Simulation summary

[HSE06] Al4AsS3 (space group I4/mmm), +2.4% [001] uniaxial strain: volume = 17.4 Å³ per atom